Calculated properties

At the r²SCAN+rVV10 level, monoclinic barium hafnium titanium sulfide Ba2HfTiS6 [P21/c] shows a net magnetic moment μ of 0.00 Bohr magnetons per atom.

According to r2SCAN, orthorhombic lithium alanate (LiAlH4) [Pnc2] has a net magnetic moment μ of 0.00 Bohr magnetons per atom.

At the r2SCAN level, Y4B [Pmmn] (remark: the magnetic order is undecided) shows a net magnetic moment μ of 0.39 Bohr magnetons per atom.

According to r²SCAN+U, monoclinic zinc tungsten oxide ZnWO3 [C2/c] has a net magnetic moment μ of 0.00 Bohr magnetons per atom.

According to r2SCAN, trigonal scandium gallium boride Sc2GaB2 [P-3m1] (remark: the magnetic order is undecided) has a net magnetic moment μ of 0.00 Bohr magnetons per atom.

According to r²SCAN+rVV10, Mg2CdBi2 [P2/m] has a net magnetic moment μ of 0.00 Bohr magnetons per atom.

According to r2SCAN, LiZnScN2 [P3m1] has a net magnetic moment μ of 0.00 Bohr magnetons per atom.

At the r²SCAN+rVV10 level, orthorhombic yttrium manganese telluride Y2Mn2Te5 [Immm] shows a net magnetic moment μ of 0.00 Bohr magnetons per atom.

At the r2SCAN level, orthorhombic strontium copper fluoride SrCu2F6 [Pmn21] shows a net magnetic moment μ of 0.00 Bohr magnetons per atom.

According to r²SCAN+rVV10, trigonal Fr2SrCdAt6 [P-3m1] has a net magnetic moment μ of 0.00 Bohr magnetons per atom.

According to r2SCAN, trigonal copper molybdenum oxide Cu2MoO3 [P3] has a net magnetic moment μ of 0.00 Bohr magnetons per atom.

At the r2SCAN level, InRuO3 [Cmcm] shows a net magnetic moment μ of 0.00 Bohr magnetons per atom.

At the r2SCAN level, monoclinic palladium hafnium oxide PdHfO4 [P2/c] shows a net magnetic moment μ of 0.00 Bohr magnetons per atom.

According to r²SCAN+rVV10, orthorhombic La2GeTe4 [Pnma] has a net magnetic moment μ of 0.00 Bohr magnetons per atom.

According to r²SCAN+U, orthorhombic beryllium molybdenum oxide BeMo2O4 [Ima2] has a net magnetic moment μ of 0.00 Bohr magnetons per atom.

At the r²SCAN+rVV10 level, trigonal thallium silver lead telluride TlAgPb2Te2 [P3m1] shows a net magnetic moment μ of 0.00 Bohr magnetons per atom.

According to r2SCAN, monoclinic VWNi2 intermetallic [P21/m] has a net magnetic moment μ of 0.03 Bohr magnetons per atom.

At the r2SCAN level, BaRu6O12 [I4/m] shows a net magnetic moment μ of 0.00 Bohr magnetons per atom.

According to r2SCAN, Sr2Ga2Te5 [Pna21] has a net magnetic moment μ of 0.00 Bohr magnetons per atom.

According to r²SCANh, tetragonal strontium copper oxide SrCu2O2 [I41/amd] has a net magnetic moment μ of 0.00 Bohr magnetons per atom.

At the r2SCAN level, cubic LiPd7 intermetallic [Fm-3m] (remark: the magnetic order is undecided) shows a net magnetic moment μ of 0.20 Bohr magnetons per atom.

According to r2SCAN, rhombohedral NiAl3SiN5 [R3m] has a net magnetic moment μ of 0.00 Bohr magnetons per atom.

At the r2SCAN level, SrLaCrRuO6 [P2/c] shows a net magnetic moment μ of 0.00 Bohr magnetons per atom.

At the r²SCAN+rVV10 level, Mn3InGaAs4 [P21/m] (remark: the magnetic order is undecided) shows a net magnetic moment μ of 1.19 Bohr magnetons per atom.

At the r2SCAN level, tetragonal magnesium rhodium hydride Mg2RhH5 [P4/nmm] shows a net magnetic moment μ of 0.00 Bohr magnetons per atom.

According to r2SCAN, triclinic zinc indium gallium nitride Zn3InGaN4 [P1] has a net magnetic moment μ of 0.00 Bohr magnetons per atom.

At the r2SCAN level, Ti2RuO6 [Pmn21] shows a net magnetic moment μ of 0.00 Bohr magnetons per atom.

At the r2SCAN level, tetragonal nickel hafnium nitride NiHf2N2 [I4/mmm] shows a net magnetic moment μ of 0.00 Bohr magnetons per atom.

At the r2SCAN level, LiNi2O4 [Fd-3m] (remark: the magnetic order is undecided) shows a net magnetic moment μ of 0.00 Bohr magnetons per atom.

At the r2SCAN level, InMo2N3 [P-6m2] shows a net magnetic moment μ of 0.00 Bohr magnetons per atom.

According to r²SCAN+rVV10, monoclinic Cu3SF [P21/m] has a net magnetic moment μ of 0.00 Bohr magnetons per atom.

At the r²SCAN+rVV10 level, monoclinic silver copper platinum sulfide AgCuPtS2 [P21/m] shows a net magnetic moment μ of 0.00 Bohr magnetons per atom.